At the harmonic transition-state theory on r²SCAN+rVV10//rev-vdW-DF2 level, the reaction Zr(MeCp)2* → Zr(cyclo[C(CH2)CHCHCHCH])(MeCp)* + H* on Si-terminated ZrSi2(021) (axes c < a < b) (remark: the same calculation in rev-vdW-DF2 missed its lab check on barriers) shows a log10 of the forward rate constant in s⁻¹ (200 °C) of -0.3, a log10 of the forward rate constant in s⁻¹ (300 °C) of 1.8, a log10 of the forward rate constant in s⁻¹ (400 °C) of 3.3 and a log10 of the backward rate constant in s⁻¹ (300 °C, per site at unit coverages) of -2.1.

At the r²SCAN+rVV10 level, zinc blende AlN co-doped with 12.5% Be and 12.5% Hf on the cation sites (stress-free, one quasi-random Al36Be6Hf6N48 cell) shows a mean Bader charge of Al of 2.49 e, a mean Bader charge of Hf of 2.29 e, a mean Bader charge of Be of 1.73 e and a mean Bader charge of N of -2.37 e.